We ran PBE+D3 on a neutral Ga-on-In antisite in InGaS2 in P63mc (under +1.5% of biaxial strain in the (0001) plane, 32-atom cell, from the pure elements) (remark: doubtful: it includes the strain energy of another functional's geometry) and found that its formation energy is -0.31 eV.

We ran PBEsol on a neutral In monovacancy (VIn) in Pt6InSb in P4/mmm, #123 (32-atom supercell, referenced to the pure elements) (remark: doubtful: it includes the strain energy of another functional's geometry) and found that its formation energy is 3.37 eV.

We ran PET-OMat-S (machine-learned potential) on a neutral Sn monovacancy (VSn) (next to 1 Ge and 3 Sn) in GeSn7 in P-43m, #215 (Sn-rich limit, 32-atom supercell) and found that its formation energy is 1.50 eV.

We ran rev-vdW-DF2 on a neutral Ge interstitial (Ge_i) in Sc2Ge2Te5 in P-3m1, #164 (36-atom supercell, referenced to the pure elements) (remark: doubtful) and found that its formation energy is 1.09 eV.

We ran LDA on a neutral Te monovacancy (VTe) (site 5 of 6) in BiSb3Te6 in Cm, #8 (30-atom supercell, referenced to the pure elements) (remark: doubtful: it includes the strain energy of another functional's geometry) and found that its formation energy is 1.60 eV.

When a neutral Al-on-Si antisite (AlSi) (site 1 of 2) in kyanite (Al2SiO5) in P-1, #2 (32-atom supercell, referenced to the pure elements) is calculated with LDA (remark: doubtful: it includes the strain energy of another functional's geometry), the formation energy is 2.58 eV.

When a neutral As-on-P antisite (AsP) in Al3PAs2 in Imm2, #44 (30-atom supercell, referenced to the pure elements) is calculated with PBE, the formation energy is 0.29 eV.

When a neutral P vacancy (site 1 of 4) in Al5P4As in R3m (30-atom cell, from the pure elements) is calculated with MACE-MPA-0+D3(BJ) (machine-learned potential), the formation energy is 3.65 eV.